{"compound": "CuInGeS4", "space_group": "I-4", "system": "-1.2% biaxial strain in the (001) plane", "method": "LDA", "conduction-band effective mass [m0]": 0.19}
{"compound": "GaAl2B3N6", "space_group": "P3m1", "method": "PBEsol", "conduction-band effective mass [m0]": 0.59}
{"compound": "Mg4HfTiSe8", "space_group": "P2221", "method": "PBEsol+U", "conduction-band effective mass [m0]": 0.86}
{"compound": "AgMgHBr2", "space_group": "P2/m", "method": "PBE+U", "remark": "doubtful", "conduction-band effective mass [m0]": 0.42}
{"compound": "LiScF4", "space_group": "R-3m", "method": "LDA", "remark": "doubtful", "conduction-band effective mass [m0]": 7.77}
{"compound": "ordered Ge0.5Si2.5N4", "space_group": "I-4", "method": "LDA", "remark": "doubtful", "conduction-band effective mass [m0]": 0.61}
{"compound": "RbSn2Sb3O12", "space_group": "R-3", "method": "r2SCAN", "conduction-band effective mass [m0]": 0.39}
{"compound": "HfCl4", "space_group": "P2/c", "method": "PBE+D3(BJ)", "conduction-band effective mass [m0]": 2.74}
{"compound": "BaSnHf2O6", "space_group": "Pmm2", "system": "-0.8% biaxial strain in the (001) plane", "method": "r2SCAN", "remark": "doubtful", "conduction-band effective mass [m0]": 0.94}
{"compound": "SnHfSiO6", "space_group": "P2221", "system": "P2221 order with 100% unlike pairs", "method": "revPBE", "conduction-band effective mass [m0]": 0.81}
{"compound": "3C-GaP", "method": "PW91", "conduction-band effective mass [m0]": 0.31, "expt.": "electron mass 0.25 m_e (n-type, cyclotron mass, B along [100], pulsed-field cyclotron resonance)"}
{"compound": "Y2Sc2AlN5", "space_group": "C2/m", "method": "PBE", "conduction-band effective mass [m0]": 0.27}
{"compound": "β-Si3N4", "space_group": "P63/m", "system": "-3% uniaxial strain along [1-100], other dimensions held", "method": "GFN1-xTB (tight binding)", "conduction-band effective mass [m0]": 1.41, "expt.": "Si3N4 (amorphous): electron mass 0.5 m_e (film, approximate value)"}
{"compound": "W2MoO9", "space_group": "Cmmm", "system": "-2.25% biaxial strain in the (001) plane", "method": "r2SCAN", "remark": "doubtful", "conduction-band effective mass [m0]": 0.26}
{"compound": "Y2ScInN4", "space_group": "P2/m", "system": "-1.6% biaxial strain in the (001) plane", "method": "LDA", "conduction-band effective mass [m0]": 0.24}
{"compound": "ordered W0.5Mo0.5Se2", "system": "free-standing 2D crystal, +2.25% uniaxial strain along a shortest lattice vector, other dimensions held", "method": "GFN1-xTB (tight binding)", "conduction-band effective mass [m0]": 0.55}